We ran vdW-DF on a neutral Si vacancy (site 2 of 2) in PdNiSi2 in Pmn21 (32-atom cell) and found that its mean density of states in a window of roughly ±0.4 eV centred on E_F is 0.277 states/eV per atom.